Computed values

hybrid DFT (HSE06) predicts that the (11-20) facet of WNb3CN3 (P3m1, trigonal) (5.9 Å thick layer) has an E_vac − EF of 4.20 eV.
DFT (PBEsol) predicts that the (110) facet of Ir5MoTi4 (P4/mmm, tetragonal) (6.1 Å thick layer) has an E_vac − EF of 4.50 eV.
DFT (LDA) gives a (11-20) film of AuBi2As (about 10 Å thick (on the ordered crystal's own axes), with Cu for the outermost Au) an E_vac − EF of 4.38 eV.
DFT (r2SCAN) predicts that the (110) surface of RuRh4Al5 (P4/mmm) (6.3 Å film) has an E_vac − EF of 4.78 eV.
rVV10 predicts that a two-dimensional (2D) nanosheet of La2SeSTe4 (Amm2, orthorhombic) (2-layer stack) (remark: doubtful: the differences between the cells may be largely numerical noise or rounding) has an E_vac − EF of 5.05 eV.
DFT (PBEsol) predicts that the (110) facet of Ru5Ti4Si (P4/mmm, tetragonal) (8.6 Å thick layer) has an E_vac − EF of 4.65 eV.
DFT (PBEsol) gives the (101) facet of η-trimanganese dinitride (5.4 Å thick layer) (remark: not the ground state; doubtful) an E_vac − EF of 4.34 eV.
DFT (PBEsol) predicts that the (10-10) facet of Sn7Ti10 (P-31m, trigonal) (14.1 Å thick layer) has an E_vac − EF of 4.49 eV.
DFT (LDA) predicts that the (110) facet of Rh5ScMg4 (P4/mmm, tetragonal) (8.8 Å thick layer) has an E_vac − EF of 4.08 eV.
HSE03 predicts that the (100) facet of Al3Ag4 (Immm, orthorhombic) (4.6 Å thick layer) has an E_vac − EF of 4.33 eV.
hybrid DFT (HSE06) gives a neutral W-on-Se antisite defect (W_Se) (site 3 of 6) in a sheet of WZrPdSe6 (calculated in a cell of 27 atoms) an E_vac − EF of 5.38 eV.
hybrid DFT (HSE06) gives the (10-10) facet of Ga4NiCo2Ir (R-3m, rhombohedral) (4.7 Å thick layer) (remark: doubtful) an E_vac − EF of 4.43 eV.
DFT (r2SCAN) predicts that the (101) facet of Zn3AuIr2 (P4/mmm, tetragonal) (11.6 Å thick layer) has an E_vac − EF of 4.37 eV.
hybrid DFT (HSE06) gives the (110) facet of Al4RhRu3 (P4/mmm, tetragonal) (6.3 Å thick layer) an E_vac − EF of 4.81 eV.
optB88-vdW predicts that a (001) slab of VNb2C2 (film thickness ~11 Å, plane indexed on the ordered lattice) has an E_vac − EF of 3.53 eV.
DFT (PBEsol) gives the (11-20) surface of Nb4B2SnS (P-6m2) (6.6 Å film) an E_vac − EF of 4.09 eV.
DFT (PBEsol) predicts that the (11-20) facet of AlMoTiC (P63mc, hexagonal) (4.5 Å thick layer) has an E_vac − EF of 3.38 eV.
DFT (PBEsol) gives the (001) facet of PtV11 (Immm, orthorhombic) (12.4 Å thick layer) an E_vac − EF of 4.81 eV.
hybrid DFT (HSE06) gives the (010) facet of IrZr2P (P21/m, monoclinic) (7.6 Å thick layer) an E_vac − EF of 3.69 eV.
rev-vdW-DF2 gives the (100) facet of Rh3Ir (I4/mmm, tetragonal) (7.6 Å thick layer) an E_vac − EF of 5.55 eV.
HSEsol predicts that the (110) surface of Fe4Rh5Zn (P4/mmm) (8.4 Å film) has an E_vac − EF of 4.71 eV.
HSEsol predicts that the (11-20) facet of CuCoRu2 (P-6m2, hexagonal) (6.5 Å thick layer) (remark: doubtful) has an E_vac − EF of 4.35 eV.
DFT (LDA) gives a (110) film of Sc2ZrZn (about 9 Å thick (on the ordered crystal's own axes), with Al for the outermost Sc) an E_vac − EF of 3.92 eV.
GAM predicts that the (100) facet of AuCd-type PtNb (11.5 Å thick layer) has an E_vac − EF of 4.53 eV.